{"compound": "ordered Ge0.5Si0.5O2", "space_group": "Cmmm", "method": "SevenNet-l3i5 (machine-learned potential)", "bulk modulus [GPa]": 241}
{"compound": "CaMg2Sb2", "space_group": "P-3m1", "system": "on the lattice of CaMg2Bi2", "method": "PET-OMAD-S (machine-learned potential)", "bulk modulus [GPa]": 32}